amorphous InGaZnO4 of low density (4.75 g/cm³), O atom (neighbours Ga at 1.82 Å (which has 4 O), Zn at 1.94 Å (4 O), In at 2.04 Å (4 O)), defect-free, quenched sample 2, 1 eV broadening, energy scale calibrated to ZnO's measured peak | r²SCAN with half a core hole (remark: such values missed their lab check; a learned potential made the glass) | O K-edge XANES onset energy at σ = 0.25 Mb 531.65 eV | absorption-weighted mean photon energy ⟨E⟩ at the O K edge from 528 to 548 eV 539.03 eV | O K-edge XAS peak position (1st of 2 peaks) 537.5 eV | energy of the 2nd of 2 maxima in the oxygen K-edge X-ray absorption spectrum 542.1 eV